Computed values

r2SCAN meta-GGA predicts that MgTi (space group P4/nmm) has an unsigned quadrupole coupling constant (QCC) of Ti of 3.83 MHz and a position of the highest-frequency peak in the titanium NQR spectrum of 0.820 MHz.

r2SCAN+rVV10 gives C₂₂H₁₈Cl₄O₄ (space group C2/m) a distance between the nearest hydrogen and oxygen atoms of 0.98 Å, a distance between the nearest carbon and hydrogen atoms of 1.08 Å, a distance between the nearest carbon and oxygen atoms of 1.23 Å, a nearest-neighbour C–C distance of 1.36 Å and a distance between the nearest carbon and chlorine atoms of 1.71 Å.

r2SCAN meta-GGA predicts that MgTi₄AlN₂ (space group P-6m2) has a Drude plasma energy ħΩ_p of 2.44 eV, a vF,rms of 2.60 ×10⁵ m/s, a figure of merit ρ0λ of 23.9 ×10⁻¹⁶ Ω m², a smallest principal plasma frequency of 1.41 eV, a maximum plasma frequency of 2.82 eV and a ρ0λ along the best axis of 18.8 ×10⁻¹⁶ Ω m².

r2SCAN meta-GGA predicts that GaRhMoO₆ (space group P4₂nm) has a principal EFG component Vzz at the Mo site of -1.23 ×10²¹ V/m², an EFG asymmetry parameter η at the Mo site of 0.93, an unsigned quadrupole coupling constant (QCC) of Mo of 0.653 MHz and a position of the highest-frequency peak in the molybdenum NQR spectrum of 0.175 MHz.